DFT results

PBEsol with spin-orbit coupling in second variation gives CsCr2OsO6 [P6322] an orbital moment of the most magnetic atom in PBEsol of -0.034 μB.